DFT results

| crystal | symmetry | case | method | remark | result |
|---|---|---|---|---|---|
| single Pt adatom at an A step (with a square microfacet) of Al(111) | - | - | r2SCAN+rVV10 | this method missed its lab check on barriers; the adatom is metastable, as it's lower once it enters or rearranges the surface; it may sink or react before it hops | Ed on the upper terrace (hop mechanism) 0.132 eV; step-edge diffusion barrier (hopping along the step's foot) 0.685 eV |
| ordered Hf0.5Zr0.5O2 | No. 7 | substitutional La on the Zr site, spin-polarized, total moment 1 μB at charge state 0 and 0 μB at charge state -1 | DFT-r2SCAN | the same atoms are lower as another defect | configuration coordinate displacement ΔQ for the 0/-1 transition 2.53 amu^½ Å; largest atom displacement on changing charge state, 0/-1 0.20 Å |
| clean Si(001)-2×1, strained by +1.5% in its plane | - | neutral Bi atom on Si's site, 2.44 nm² cell | HSE06-D3(BJ)//r2SCAN+rVV10 | r2SCAN+rVV10 missed its lab check; its electronic state is in doubt; the reference's carrier lies at the surface, so it depends on that one's depth | energy change on moving the atom from the ninth to the sixth layer -0.15 eV |
| amorphous oxide of In and Ga in the atomic ratio 1:5 | - | Ga atom (bonded to 4 O; 3.09 Å from the defect) at interstitial H (charge -1; as a hydroxyl; nearest metals Ga at 2.6 Å, Ga at 2.6 Å, Ga at 2.8 Å, Ga at 2.8 Å and In at 3.0 Å) | DFT-r2SCAN | not checked against measurements; a learned potential made the glass; the structure isn't a minimum in HSE06; metals trap two of the electrons, and in HSE06 such forms are almost never as stable as charge +1; includes a lasting rearrangement of the glass; without the cell's charged background, about 0.2 eV higher per unit of positive charge; with the core hole its sign may differ | Ga 1s binding energy shift in the initial-state approximation, relative to the Ga mean in the pristine film 0.23 eV; Ga 1s binding energy shift without final-state effects, relative to the same atom in the absence of the defect -0.07 eV |